Simulation summary

Task: estimate the DFT-HSE06 result for Ca4TeO3 in No. 221.
Answer: hole eff. mass (directional harmonic avg.) 0.476 m_e

Q: What does HISS give for Co2Al2Si in No. 164?
A: The K_0 is 192 GPa.

Task: estimate the r2SCAN+SOC result for Ga6PN3Sb2 in No. 8 (remark: doubtful: it includes the strain energy of another functional's geometry).
Answer: mixing energy relative to Ga3P2Sb and Ga3N2Sb in the Cm structure 147.4 meV atom⁻¹

Task: estimate the DFT (LDA) result for Fe4Ni5 in No. 139 (remark: doubtful: it includes the strain energy of another functional's geometry).
Answer: formation energy 0.0 eV/atom

Q: What does DFT (LDA) give for Zn6Te5S in Cm (+1% biaxial strain in the (001) plane)?
A: The calculated VBM–CBM gap is 0.7 eV.

Task: estimate the rVV10 result for Sc2O2Se in No. 164.
Answer: formation energy -3.1 eV/atom

Task: estimate the HSE12 result for La6InAgZn4 in No. 139 (uniaxial strain ∥ [001]: -1.2%).
Answer: atomic volume 28 Å^3/atom

Q: What does PBE0 give for BrCl in No. 63 ((100) in-plane biaxial strain of +1%, no out-of-plane cell relaxation)?
A: The calculated VBM–CBM gap is 3.9 eV.

Task: estimate the DFT-PBEsol result for RhPtCuAl in No. 47 (remark: without LO-TO splitting).
Answer: highest Γ-point phonon frequency 294 cm-1

Q: What does SevenNet-0+D3(BJ) (machine-learned potential) give for InGaO3 in No. 36?
A: The highest phonon frequency at q = 0 for the cell used in the calculation is 669.8 cm-1.

Task: estimate the DFT-r2SCAN result for B5N4P in I-4.
Answer: formation energy -0.8 eV/atom

Task: estimate the DFT-PBEsol result for Ra3Sr3S2O4 in No. 2.
Answer: formation energy -2.3 eV/atom